{"compound": "bare MgO(100)", "system": "ordered monolayer of the sulfonic acid C12H26O3S (R-SO3H → RSO3* + H*, R = dodecyl, H* on a surface anion), 4.55 molecules per nm², 2 per cell", "method": "BEEF-vdW on rev-vdW-DF2 geometries", "remark": "not checked against measurements", "monolayer formation energy per molecule from the uncoated substrate and the vapor (negative values favorable) [eV]": -2.35}
{"compound": "isolated Cu adatom at the A-type step (square microfacet) of Mg(0001)", "method": "r²SCAN+rVV10", "remark": "this method missed its lab check on metal adatoms; the adatom is metastable, as it's lower once it enters or rearranges the surface", "energy change on adsorbing a free atom at the step's foot (negative if bound) [eV]": -3.520}
{"compound": "(001)-oriented anatase TiO2 after surface hydroxylation (4.7 × 10¹⁴ terminal OH groups/cm²)", "system": "C atom (in C7H11NTi; bonded to H, 2 C and Ti; one of 5 alike) of the adsorbed product of the step O-H* + O-Ti(C5H5)(NMe2)2* → (O)2Ti(C5H5)(NMe2)* + HNMe2 (earlier: TiCp(NMe2)3 binds at O-H and loses NMe2 as HNMe2), adsorbed at an areal density of 0.78/nm²", "method": "r²SCAN+rVV10", "remark": "the real surface's full reconstruction is left out; the product may have lower forms", "interatomic distance between bonded C and H atoms [Å]": 1.08, "shortest C-C bond distance [Å]": 1.41, "longest C–C bond [Å]": 1.42, "interatomic distance between bonded C and Ti atoms [Å]": 2.37, "perpendicular height above the outermost heavy atom of the adsorbate-free substrate [Å]": 2.9}
{"compound": "InAs (F-43m) with Hg on 6.25% of the In sites (1.1×10²¹ cm⁻³)", "system": "periodic array of neutral dopants, at the undoped r2SCAN+rVV10 lattice, no spin-orbit coupling", "method": "r2SCAN", "remark": "not checked against measurements", "band velocity at E_F normalised to the undoped value after correction for band folding by the dopant array": 1.01, "spectral weight of the unfolded band at the Fermi surface [%]": 79, "relative Hg weight in the band's Fermi-surface states [%]": 6.7, "replaced-atom character of the undoped band at the Fermi surface [%]": 1.7}
{"compound": "amorphous InGaZnO_x (In/Ga/Zn molar ratio 3/2/1)", "system": "O atom (bonded to 3 In and 1 Ga; 3.90 Å from the defect) at an O vacancy holding one H (charge +1; as H on metal; the missing O was bonded to 1 In, 1 Ga and 1 Zn; nearest metals Ga at 1.8 Å, In at 2.1 Å, Zn at 2.3 Å, Ga at 3.1 Å and In at 3.7 Å)", "method": "LAK on r²SCAN geometries", "remark": "such values missed their lab check; a learned potential made the glass; the sign means little, as η is near 1", "¹⁷O NMR quadrupolar coupling parameter C_Q [MHz]": 2.24}
{"compound": "(101)-oriented alpha-cristobalite SiO2 with 4.9 Q3 Si-OH surface sites per nm²", "system": "band of the Si-O stretch of OH bonded to Si (mixed with the motion of the slab's own bonds; bend of OH bonded to Si; the higher in wavenumber of 2 such; 6 modes per cell) at the reacting site after the step Hf-O-H* + ZrCl4 → Hf-O-ZrCl3* + HCl (earlier: HfCl4 binds at O-H and loses Cl as HCl, then H2O replaces the grafted group's Cl with OH, releasing HCl (three times)), computational cell 1.6 nm² in area", "method": "r²SCAN+rVV10", "remark": "the product may have lower forms", "mean internuclear distance r of the bonds taking part in the stretch [Å]": 1.619, "interatomic force constant along the bond axis, from the Cartesian Hessian [eV/Å²]": 28.2, "relative contribution of the named vibration to the band [%]": 58}
{"compound": "HfCl3 + GeH3Cl abstraction channel of the gas-phase HfCl4 + GeH3 reaction", "method": "ωB97X-D3(BJ)", "entropy of activation at 298 K and 1 bar (doublet pathway, from separated reactants) [J/(mol K)]": -135.1, "zero-point vibrational energy contribution to the enthalpy of activation from separated reactants along the doublet path [kJ mol⁻¹]": 10.0}
{"compound": "interstitial C atom close to the interface between SiO2 and 4H-SiC(1-100)", "system": "0.9 Å into the 4H-SiC from interface 1, bonded to 3 C at charge +2, bonded to 3 C + 1 Si at charge -2", "method": "HSE06", "remark": "one site in one model; the defect moves or rebonds away from this site", "net spin moment of the cell at charge +1 [μB]": 1, "distance from the C atom to its nearest bonded neighbour, C, charge state +1 [Å]": 1.473, "IAO charge of the C atom, charge state +1 [e]": 0.19, "peak single-atom spin from Hirshfeld population analysis, on Si, in the +1 charge state [μB]": 0.54}
{"compound": "boron-doped amorphous silica (4 B per 15 Si, Si30B8O72 supercell)", "system": "one triplet O2 molecule, most stable site in a single supercell, center 3.38 Å from the nearest unperturbed host atom, shortest guest–host distance d(O–O) = 3.15 Å", "method": "r²SCAN on r²SCAN+rVV10 geometries", "remark": "not checked against measurements; the glass is a bond-switching model; the search can miss sites where the gas takes an electron or reacts", "dissolution energy (referenced to the free gas, negative if favorable) [eV]": -0.11}
{"compound": "AlH3 adsorbed on Al-terminated D023-ZrAl3(110)", "method": "optB88-vdW//rev-vdW-DF2", "remark": "the same calculation in rev-vdW-DF2 missed its lab check on binding energies", "harmonic Gibbs free energy of adsorption at 10 Pa and 200 °C [eV]": -0.88, "harmonic Gibbs free energy of adsorption at 10 Pa and 300 °C [eV]": -0.63, "harmonic Gibbs free energy of adsorption at 10 Pa and 400 °C [eV]": -0.39}
{"compound": "zircon (ZrSiO4)", "system": "W_Si", "method": "DD-RSH-CAM", "remark": "a further charge may be stable; the carriers may be the host's own; a charge may not be stable", "lowest stable charge state [e]": -4}
{"compound": "Ta(110) with 7.3 F per nm² on its terrace", "system": "etch step *TaF2 + *F → TaF3(g) (the Ta is an adatom, and takes F from the terrace), 1.23 nm² cell", "method": "r²SCAN+rVV10", "remark": "not checked against measurements", "energy barrier [eV]": 1.08, "reverse barrier from an intermediate [eV]": 0.56}
{"compound": "c-SrTiO3:Ta (Pm-3m) with Ta_Ti on 12.5% of Ti sites, 2.1×10²¹ cm⁻³", "system": "neutral dopants in a periodic supercell, undoped r2SCAN lattice parameters, without SOC", "method": "LAK on r²SCAN geometries", "remark": "not checked against measurements; forms that distort the whole host were lower", "Fermi energy E_F above the conduction-band minimum (CBM) [eV]": 0.233}
{"compound": "reaction HCl* → Cl* + H* on Ru/Si-terminated CsCl-type RuSi(110) precovered with 8.2 Cl per nm²", "system": "slab area 0.97 × 10⁻¹⁴ cm² per cell", "method": "rev-vdW-DF2", "remark": "the layer has a lower arrangement that the search missed; the surface itself rearranges; the layer rearranges into a higher form than its reference, and a lower one may exist; the search may have missed a lower arrangement of the layer", "Cl-H bond length in the transition state (breaking bond) [Å]": 1.59, "magnitude of the imaginary frequency at the transition state in the rigid-slab approximation [cm^-1]": 747, "Bader charge on the adsorbate in the transition state (net) [e]": -0.18, "ZPVE correction to the forward barrier height [eV]": -0.09}
{"compound": "slab model of the monoclinic Hf0.5Zr0.5O2 (-111) surface (P21/c, free-standing, 6 cation layers)", "system": "Hf and Zr in alternate planes, with 2 H2O taken up on each face, doped with 1 La for Hf and 1 interstitial H per 44 Å² cell, dopants in the second cation layer at the face with the higher vacuum level before doping", "method": "r²SCAN+rVV10", "remark": "not checked against measurements; sensitive to the arrangement of H; the k-mesh can miss a band edge", "IE on the side of the slab with the higher vacuum level before doping [eV]": 6.69, "IE on the side of the slab with the lower vacuum level before doping [eV]": 6.43, "χ at the face whose vacuum level was higher before doping [eV]": 2.45, "electron affinity at the face with the lower pre-doping vacuum level [eV]": 2.18, "theoretical band gap (counting any surface states) [eV]": 4.2}
{"compound": "SiHCH3(ads) → CH3(ads) + SiH(ads) on mixed-terminated (Si/Ti) Ti5Si3(0001)", "method": "optB88-vdW//rev-vdW-DF2", "remark": "not checked against measurements; the program warned about an electronic state", "reaction energy with each species adsorbed separately [eV]": -0.46}